Calculated properties

Q: What does DFT (PBE) give for In2Ga3Al3N8 (space group #8) (+1.5% [001] uniaxial strain, lateral dimensions fixed)?
A: The E(ε) − E(0) is 2.427 meV/atom and the tension-positive uniaxial stress is 4.355 GPa.

Q: What does PET-MAD-S 1.6 (machine-learned potential) give for ZrTaNb2N4 (space group #25) ((001)-plane biaxial strain: -3%)?
A: The E(ε) − E(0) is 35.63 meV/atom and the average in-plane stress (σxx + σyy)/2 (tensile > 0) is -18.25 GPa.

Task: estimate the PET-OMAD-S (machine-learned potential) result for KVSO6 (space group #19) (+1.8% shear, axes [100] and [010]).
Answer: E(ε) − E(0) 0.181 meV/atom and shear stress 0.236 GPa

Q: What does PET-OMat-S (machine-learned potential) give for Rh3Co7 (space group #156) ((0001)-plane biaxial strain: +2%)?
A: The E(ε) − E(0) is 10.48 meV/atom and the average in-plane stress (σxx + σyy)/2 (tensile > 0) is 6.785 GPa.